Simulation summary

Q: What does r²SCAN+rVV10 give for monoclinic ordered Sr0.25Ca0.75MgSi2O6 in P2?
A: The ρ is 3.44 g/cm3, the energy relative to competing phases is 2 meV per atom and the cohesive energy Ec is 6.31 eV atom⁻¹.

Task: estimate the rev-vdW-DF2 result for rhombohedral Ho2SBr2 in R-3m.
Answer: ρ 6.82 g/cm3, energy relative to competing phases -60 meV per atom and D(EF) 0.31 per eV per atom

Q: What does r2SCAN give for cubic Mn3GaN in Pm-3m?
A: The ρ is 6.52 g/cm3, the energy relative to competing phases is -13 meV per atom, the cohesive energy Ec is 3.87 eV atom⁻¹ and the D(EF) is 0.53 per eV per atom.

Q: What does r2SCAN give for trigonal Ni9SiSb2 in P-3m1?
A: The ρ is 9.33 g/cm3, the energy relative to competing phases is 53 meV per atom, the cohesive energy Ec is 4.48 eV atom⁻¹ and the D(EF) is 0.63 per eV per atom.

Task: estimate the r2SCAN result for rhombohedral Y2Ti2Co15 in R-3m.
Answer: ρ 7.77 g/cm3, energy relative to competing phases 27 meV per atom, cohesive energy Ec 4.78 eV atom⁻¹ and D(EF) 0.62 per eV per atom

Q: What does r2SCAN give for orthorhombic ScB3O6 in Ibam?
A: The ρ is 3.23 g/cm3, the energy relative to competing phases is 67 meV per atom and the cohesive energy Ec is 6.82 eV atom⁻¹.

Q: What does r2SCAN give for rhombohedral Lu3Fe7Co2 in R-3m?
A: The ρ is 9.62 g/cm3, the energy relative to competing phases is 44 meV per atom, the cohesive energy Ec is 4.69 eV atom⁻¹ and the D(EF) is 0.52 per eV per atom.

Task: estimate the r2SCAN result for rhombohedral ordered ZnSe0.25S0.75 in R3m.
Answer: ρ 4.46 g/cm3, energy relative to competing phases 10 meV per atom and cohesive energy Ec 3.10 eV atom⁻¹

Q: What does r2SCAN give for trigonal BaBi2O6 in P-31m?
A: The ρ is 6.86 g/cm3, the energy relative to competing phases is -9 meV per atom and the cohesive energy Ec is 4.10 eV atom⁻¹.

Q: What does r2SCAN give for Ir2Si in Pnma?
A: The ρ is 16.98 g/cm3, the energy relative to competing phases is 75 meV per atom, the cohesive energy Ec is 6.80 eV atom⁻¹ and the D(EF) is 0.45 per eV per atom.
Experimentally, Ir2Si (Pnma) has a density of 17.066 g/cm³ (X-ray).

Q: What does r2SCAN give for MgAg3Sn in Cmcm?
A: The ρ is 8.20 g/cm3, the energy relative to competing phases is 45 meV per atom, the cohesive energy Ec is 2.77 eV atom⁻¹ and the D(EF) is 0.27 per eV per atom.

Q: What does r2SCAN give for orthorhombic AcPd2Sn2 in Fddd?
A: The ρ is 9.16 g/cm3, the energy relative to competing phases is 66 meV per atom, the cohesive energy Ec is 4.45 eV atom⁻¹ and the D(EF) is 0.52 per eV per atom.

Task: estimate the r2SCAN result for tetragonal CaHf2Ir3 in P4/mmm.
Answer: ρ 14.64 g/cm3, energy relative to competing phases -3 meV per atom, cohesive energy Ec 6.90 eV atom⁻¹ and D(EF) 0.42 per eV per atom

Task: estimate the r2SCAN result for orthorhombic Sc2Ir3Ga9 in Cmcm.
Answer: ρ 9.68 g/cm3, energy relative to competing phases -41 meV per atom, cohesive energy Ec 4.59 eV atom⁻¹ and D(EF) 0.27 per eV per atom

Task: estimate the r2SCAN result for MnCo3Ga4 in P4/mmm.
Answer: ρ 8.69 g/cm3, energy relative to competing phases 41 meV per atom, cohesive energy Ec 3.76 eV atom⁻¹ and D(EF) 0.37 per eV per atom

Q: What does HSE06 give for tetragonal BeZnGe2Sb4 in I-42m?
A: The ρ is 5.48 g/cm3 and the energy relative to competing phases is 29 meV per atom.